Computed values

According to PBEsol, rhombohedral MgCdHg$_3$S$_5$ (R3m) (under biaxial strain of -3% in the (10-10) plane) has a strain energy per atom of 10.48 meV atom⁻¹ and a mean biaxial stress (tension positive) of -2.240 GPa.

At the PBEsol level, hexagonal NbRu$_3$ (P6$_3$/mmc) shows a formation energy from the elements of -0.12 eV/atom.

At the r2SCAN level, orthorhombic HfSeH$_2$ (Pmn2$_1$) shows an a of 3.486 angstrom, a b of 5.001 angstrom, a c-axis lattice parameter of 5.493 angstrom, a mass per unit volume of 8.998 g/cm^3 and a ⟨d$_{NN}$⟩ of 2.138 angstrom.

According to r2SCAN, Y3GaAlN5 (R3m) (on the lattice of In3GaAlN5) has a ⟨d$_{NN}$⟩ of 2.009 angstrom and an average of the 4 shortest interatomic distances from the Y site of 2.149 angstrom.